First-principles data

Task: estimate the DFT (PBEsol) result for AlFeTi (space group Cmcm).
Answer: modulus of elasticity in shear 71 GPa and Young's modulus E 185 GPa

Task: estimate the r2SCAN+U+rVV10 result for Br₂Mn (space group R3m).
Answer: total magnetic moment per atom 0.00 μB per atom

Q: What does r2SCAN meta-GGA give for CoNi₉Th₂ (space group Immm)?
A: The total magnetic moment per atom is 0.32 μB per atom.

Task: estimate the r2SCAN meta-GGA result for LiNi3Fe3O8 (space group R-3m).
Answer: volume 9.2 A^3/atom